DFT results

Rb8In27Sb19 [P-4, tetragonal]; r²SCAN+rVV10; density 5.56 g/cm³; energy above competing phases 6 meV/atom; cohesive energy 2.75 eV/atom
BaZr4(PO4)6 [R-3, rhombohedral]; DFT-r2SCAN; density 3.40 g/cm³; energy above competing phases -15 meV/atom; cohesive energy 6.27 eV/atom
NaPb2LaSnSe5 [Cm, monoclinic]; DFT-r2SCAN; density 6.29 g/cm³; cohesive energy 3.81 eV/atom
Fe3Rh [Fm-3m, cubic]; DFT-r2SCAN; density 8.93 g/cm³; cohesive energy 4.99 eV/atom; states at Fermi level 0.284 per eV per atom
Nb2CN [R-3m, rhombohedral]; DFT-r2SCAN; density 7.94 g/cm³; energy above competing phases 61 meV/atom; cohesive energy 7.25 eV/atom; states at Fermi level 0.29 per eV per atom
ordered Sn0.5Ge0.5 [P63mc, hexagonal]; DFT-HSE06; density 5.53 g/cm³; energy above competing phases 47 meV/atom
CuSn2S4 [Fd-3m, cubic]; r²SCAN+rVV10; density 4.86 g/cm³; energy above competing phases 38 meV/atom; cohesive energy 3.79 eV/atom; states at Fermi level 0.40 per eV per atom
ScTi2W2MoC6 [R3m, rhombohedral]; DFT-r2SCAN; density 8.98 g/cm³; energy above competing phases 33 meV/atom; cohesive energy 7.26 eV/atom; states at Fermi level 0.23 per eV per atom